glassy silicon-boron-nitrogen-hydrogen (55 at.% Si, 5 at.% B, 7 at.% N and 33 at.% H, mass density 2.171 g cm⁻³)
functional: r²SCAN
remark: a learned potential made the glass
static dielectric constant: 11.5

glassy aluminum silicon lutetium oxynitride (Si/(Al+Si+Lu) = 0.2, Lu/(Al+Si+Lu) = 0.12, N/(N+O) = 0.37)
functional: r²SCAN
remark: a learned potential made the glass
static dielectric constant: 10.0

amorphous Zr80Y13Al7 oxynitride with 33% N
functional: r²SCAN
remark: a learned potential made the glass
static dielectric constant: 23.7

amorphous Si46N25C24H5 at 2.540 g/cm³
functional: r²SCAN
remark: a learned potential made the glass
static dielectric constant: 9.53

glassy In0.38Ga0.35Sn0.27Ox
functional: r²SCAN
remark: a learned potential made the glass
static dielectric constant: 14.2

glassy Si0.6Na0.3Zr0.1O1.55
functional: r²SCAN
remark: a learned potential made the glass
static dielectric constant: 6.95

glassy silicon calcium oxynitride (Ca/(Si+Ca) = 0.07, N/(N+O) = 0.18)
functional: r²SCAN
remark: a learned potential made the glass
static dielectric constant: 5.23

amorphous Hf64La36 oxide
functional: r²SCAN
remark: a learned potential made the glass
static dielectric constant: 22.6

amorphous Ge36Te64
functional: r²SCAN
remark: a learned potential made the glass
static dielectric constant: 35.7

glassy silicon aluminum oxynitride (Al/(Si+Al) = 0.37, N/(N+O) = 0.63)
functional: r²SCAN
remark: a learned potential made the glass
static dielectric constant: 8.41

amorphous Si84Zn16 oxide
functional: r²SCAN
remark: a learned potential made the glass
static dielectric constant: 4.52

amorphous Ge22Sb10Se39Te29
functional: r²SCAN
remark: a learned potential made the glass
static dielectric constant: 16.3

amorphous Nb28W22Te50 oxide
functional: r²SCAN
remark: a learned potential made the glass
static dielectric constant: 23.3

amorphous Hf63Zr16Sc14Y7 oxide
functional: r²SCAN
remark: a learned potential made the glass
static dielectric constant: 21.2

glassy In0.38Sn0.24Al0.21Hf0.17O1.7
functional: r²SCAN
remark: a learned potential made the glass
static dielectric constant: 14.2

glassy aluminum hafnium oxynitride (Hf/(Al+Hf) = 0.3, N/(N+O) = 0.4)
functional: r²SCAN
remark: a learned potential made the glass
static dielectric constant: 13.4